First-principles data

Q: What does rVV10 give for Mo₂SSeTe₂ (space group Cm, #8)?
A: The enthalpy of formation is -0.5 eV per atom.

Q: What does rev-vdW-DF2 give for orthorhombic PdSi (remark: doubtful: it includes the strain energy of another functional's geometry)?
A: The enthalpy of formation is -0.5 eV per atom.
In the lab, it shows a formation enthalpy of -57.7 kJ/mol, or -0.299 eV/atom (298 K).

Q: What does SCAN+rVV10 give for Pd₃Ag₅Pt₂Nb₂ (space group Cm, #8) (remark: doubtful: it includes the strain energy of another functional's geometry)?
A: The enthalpy of formation is -0.2 eV per atom.

Q: What does SevenNet-0 (machine-learned potential) give for SnMg₄Se₂STe₂ (space group Pm, #6)?
A: The enthalpy of formation is -0.9 eV per atom.

Task: estimate the GGA-PBEsol result for InPd₃Ag₃Sb (space group Imm2, #44).
Answer: enthalpy of formation -0.2 eV per atom

Q: What does DFT-LDA give for Cu₂BaP₄ (space group Fddd, #70) (remark: doubtful: it includes the strain energy of another functional's geometry)?
A: The enthalpy of formation is -0.2 eV per atom.

Task: estimate the OFR2 result for Mn₇P₄ (space group P6̄m2, #187) (remark: doubtful: it includes the strain energy of another functional's geometry).
Answer: enthalpy of formation -0.5 eV per atom

Task: estimate the r²SCAN result for Sn₅GeSe₆ (space group C2/m, #12).
Answer: enthalpy of formation -0.4 eV per atom